Computed values

## MgPd6As4 (space group P-6m2)
DFT-r2SCAN results
formation energy: -0.40 eV per atom

## Cu2Ag (space group I4/mmm, #139)
DFT-r2SCAN results
formation energy: 0.05 eV per atom

## BaSrBiAt (space group R3m, #160)
DFT-r2SCAN results
r2SCAN band gap before spin-orbit correction: 1.29 eV

## Na3Cr3USe8 (space group R-3m, #166)
DFT-r2SCAN results
conduction-band effective mass: 1.00 m_e

## NaCdPO4 (space group Pnma, #62)
DFT-r2SCAN results
principal EFG component V_zz at the Na site: 1.25 ×10²¹ V/m²
quadrupole asymmetry parameter for sodium: 0.84
magnitude of C_Q(Na): 3.15 MHz
highest zero-field quadrupole resonance frequency of the Na nuclei: 1.75 MHz
principal EFG component V_zz at the Cd site: 8.46 ×10²¹ V/m²
quadrupole asymmetry parameter for cadmium: 0.06

## YPt2CuGa (space group I-4m2, #119)
DFT-r2SCAN results
bare Drude plasma energy: 5.06 eV
lowest of the three principal unscreened plasma energies: 4.86 eV
energy of the lowest plasmon mode: 12.74 eV
−ε_1/ε_2 at 633 nm: 0.53
solar absorptivity of the opaque material: 36 %
T_vis of a 10 nm film: 34 %

## K3TlCe2S6 (space group C2/m, #12)
DFT-HSE06 results
theoretical direct band gap: 1.32 eV
bandgap calculated with spin–orbit coupling (SOC): 1.07 eV
theoretical smallest same-k valence-to-conduction gap with SOC: 1.17 eV

## Zn5In (space group P4/mmm, #123)
DFT-r2SCAN results
resistivity–mean free path product along the worst axis: 8.43 ×10⁻¹⁶ Ω m²

## CrNiSb2 (space group P-3m1, #164)
DFT-r2SCAN results
distance between the nearest nickel and antimony atoms: 2.61 Å
distance between the nearest chromium and nickel atoms: 2.74 Å

## Hg2Mo2O7 (space group P2/c, #13)
DFT-r2SCAN results
theoretical direct band gap: 2.70 eV
bandgap calculated with spin–orbit coupling (SOC): 2.52 eV

## MgRhSi3 (space group Imm2)
DFT-r2SCAN results
formation energy: -0.33 eV per atom

## Y2Ir2Ga3 (space group C2/m, #12)
DFT-r2SCAN results
elastic tensor component C11: 150 GPa
elastic tensor component C12: 104 GPa
elastic tensor component C13: 68.4 GPa
elastic tensor component C22: 217 GPa
elastic tensor component C23: 111 GPa
elastic tensor component C33: 183 GPa

## Y2MgS4 (space group Pnma, #62)
r²SCAN shifted to the HSE06 gap results
threshold energy for direct absorption of 1 per micrometer: 3.97 eV
theoretical optical absorption onset relative to E_g: 0.46 eV
threshold energy for direct absorption of 10 per micrometer: 4.33 eV
direct-transition absorption coefficient α(589 nm): 0.00 per μm
theoretical maximum power conversion efficiency of a 0.5 μm thick solar cell from direct absorption: 0.2 %

## Sr4InSn3 (space group Pmm2)
DFT-r2SCAN results
⟨ε_2^inter⟩ (800–2500 nm): 7.8

## Pb2YSbO6 (space group C2/c, #15)
DFT-r2SCAN results
distance between the nearest antimony and oxygen atoms: 1.99 Å
distance between the nearest yttrium and oxygen atoms: 2.21 Å
distance between the nearest lead and oxygen atoms: 2.45 Å

## KTiBr3 (space group P1)
r²SCAN+U+rVV10 results
bulk modulus B_0: 16 GPa